Calculated properties

According to r2SCAN, an O atom (bonded to 4 In; 3.04 Å from the defect) at an O vacancy with one H 2.5 Å away (charge -1; as H on metal; the missing O was bonded to 2 In and 1 Ga; the metals nearest to the vacant site are In at 1.4 Å, Ga at 1.6 Å, In at 2.2 Å, In at 3.2 Å and In at 3.5 Å) in amorphous In-Ga-Zn-O (In:Ga:Zn = 10:1:1) (remark: not checked against measurements; a learned potential made the glass; metals trap two of the electrons, and in HSE06 such forms are almost never as stable as charge +1; without the cell's charged background, about 0.2 eV higher per unit of positive charge; with the core hole its sign may differ) has an initial-state O 1s core-level shift (CLS) from the mean O binding energy in the defect-free film of 0.55 eV and an initial-state O 1s core-level binding energy shift relative to the same atom in the defect-free structure of 0.14 eV. At the r2SCAN level, Nb_Hf near the a-HfO2/a-SiO2 interface (0.2 Å into the amorphous HfO2 from interface 2, at a site bonded to 7 O) (remark: one site in one model; a metastable level in HSE06; the glass itself may hold the carrier; not converged with the cell's size; the same calculation in HSE06 missed its lab check) shows a -1/-2 trap level above the valence band edge of amorphous HfO2 of 3.79 eV.